Simulation summary

We ran DFT (r2SCAN) on a Ca atom occupying a Mg lattice site (Ca_{Mg}) in Mg2LaPt2 (No. 10) (substitution level 1/12) and found that its energy of substitution is 0.62 eV.